Within GGA-PBEsol, Mn on Al's site in wurtzite AlN (space group P63mc) (charge -1, 5 unpaired electrons) is found to have a Mn–N distance to the 3 nearest N neighbors of 2.03 Å, a Mn–N bond-stretching stiffness for each of the 3 N atoms closest to Mn of 6.8 eV/Å², a d(Mn–N) for the 4th nearest N atom of 2.04 Å and a bond-stretching force constant k between Mn and its 4th closest N atom of 5.6 eV/Å².

Mn incorporated on the Si sublattice in β-Si3N4 (space group P6_3/m, hexagonal) (q = -2, 5 unpaired spins) was studied in HSE (remark: its small supercell probably lowers the symmetry), where its Mn–N distance to the 2 nearest N neighbors equals 1.97 Å, its Mn–N bond-stretching stiffness for each of the 2 N atoms closest to Mn equals 10.8 eV/Å², its distance from Mn to each of its 3rd to 4th closest N neighbors equals 1.98 Å and its k_stretch(Mn–N) for the 3rd–4th nearest N equals 9.9 eV/Å².

Mn on Ga's site in wurtzite GaN (space group P63mc) (neutral, 4 unpaired electrons) was studied in GGA-PBEsol (remark: from a small supercell, whose images affect the defect strongly), where its Mn–N distance to the 3 nearest N neighbors equals 1.95 Å and its d(Mn–N) for the 4th nearest N atom equals 1.97 Å.